DFT results

LiIrF6 (space group R-3m) / SevenNet-0 (machine-learned potential) (remark: without LO-TO splitting) / highest optical phonon frequency at Γ: 639 1/cm
Y2Pt3PdCd2 (space group P3m1) / PET-OMAD-S (machine-learned potential) (remark: without LO-TO splitting) / highest optical phonon frequency at Γ: 178 1/cm
Ti2Ag2CoCuAl2 (space group P-4m2) / DFT (LDA) (remark: without LO-TO splitting) / highest optical phonon frequency at Γ: 310 1/cm
TiBiO₃ (space group Pm-3m, no. 221) / DFT-PBEsol (remark: without LO-TO splitting) / highest optical phonon frequency at Γ: 538 1/cm